bare wurtzite ZnO(10-10), reaction SiMe3(NMe2) → SiMe3* + NMe2* (dissociative adsorption), 1.34 nm² cell
functional: r2SCAN+rVV10
remark: a structure isn't fully relaxed; charge probably enters the slab's conduction band, so it's sensitive to the k-mesh and method
Si-O internuclear distance across the new bond in the optimized product structure: 1.70 Å
N-Zn internuclear distance across the new bond in the optimized product structure: 1.89 Å

β-phase Si<sub>3</sub>N<sub>4</sub>(0001) with mixed surface termination, 6.0 NH<sub>2</sub> plus 6.0 NH per nm², etch step (*N)2(*NH)SiF + H2O(g) + H2O(g) → (*N)2SiF(OH)···*NH2 + H2O(g) (H2O adding across the Si-N back bond (to *NH), with a second H2O as the proton's relay), lateral cell area of 1.50 nm²
functional: r2SCAN+rVV10
equilibrium length of the newly formed Si-O bond in the optimized product structure: 1.73 Å
equilibrium length of the newly formed N-H bond in the optimized product structure: 1.02 Å